Calculated properties

a shorted capacitor of polar (Pca21) Hf0.5Zr0.5O2 (001) between RuAl(110) electrodes, 8 cation planes thick, ordered alloy, CsCl-type RuAl strained to fit the film, abrupt single-domain model, polarization counted from cubic fluorite, polarized from bottom to top, with one O moved from the film's outermost layer into the electrode at the bottom interface, one per 79 Å², neutral cell by r2SCAN+rVV10 (remark: not checked against measurements) -> minimum vacancy–zirconium separation after structural relaxation 2.23 Å, minimum vacancy–ruthenium separation after structural relaxation 1.94 Å, minimum vacancy–oxygen separation after structural relaxation 2.47 Å, minimum vacancy–hafnium separation after structural relaxation 2.23 Å, minimum vacancy–aluminum separation after structural relaxation 1.94 Å, distance from the moved O to the nearest Ru (after relaxation) 2.11 Å
a shorted capacitor of polar (Pca21) Hf0.5Zr0.5O2 (001) between Co-ended CoSi2(001) electrodes, 8 cation planes thick, ordered alloy, fluorite-type CoSi2 strained to fit the film, abrupt single-domain model, polarization counted from cubic fluorite, polarized from bottom to top, with one O moved from the film's outermost layer into the electrode at the bottom interface, one per 53 Å², neutral cell by r2SCAN+rVV10 (remark: not checked against measurements; the electrode is strained by up to 5.1%) -> minimum vacancy–zirconium separation after structural relaxation 2.03 Å, minimum vacancy–silicon separation after structural relaxation 2.43 Å, minimum vacancy–oxygen separation after structural relaxation 2.30 Å, minimum vacancy–hafnium separation after structural relaxation 2.20 Å, minimum vacancy–cobalt separation after structural relaxation 1.79 Å, distance from the moved O to the nearest Si (after relaxation) 1.68 Å
short-circuited W(110)/Hf0.5Zr0.5O2(001)/W(110) capacitor with a polar Pca2_1 film, 8 cation planes thick, ordered alloy, bcc W strained to fit the film, abrupt single-domain model, polarization counted from cubic fluorite, polarized from bottom to top, with one O moved from the film's outermost layer into the electrode at the top interface, one per 79 Å², neutral cell by r2SCAN+rVV10 (remark: not checked against measurements) -> minimum vacancy–zirconium separation after structural relaxation 2.05 Å, minimum vacancy–tungsten separation after structural relaxation 2.08 Å, minimum vacancy–oxygen separation after structural relaxation 2.11 Å, minimum vacancy–hafnium separation after structural relaxation 2.14 Å, distance from the moved O to the nearest W (after relaxation) 1.97 Å
a shorted capacitor of polar (Pca21) Hf0.5Zr0.5O2 (111) between Ru(0001) electrodes, 6 cation planes thick, ordered alloy, hcp Ru strained to fit the film, abrupt single-domain model, polarization counted from cubic fluorite, polarized from bottom to top, with one O vacancy just above cation plane 5 from the bottom (by its place in the cubic fluorite), on a site that is fourfold in the bulk, one per 45 Å², neutral cell by r2SCAN+rVV10 (remark: not checked against measurements) -> minimum vacancy–zirconium separation after structural relaxation 2.37 Å, minimum vacancy–oxygen separation after structural relaxation 2.23 Å, minimum vacancy–hafnium separation after structural relaxation 2.29 Å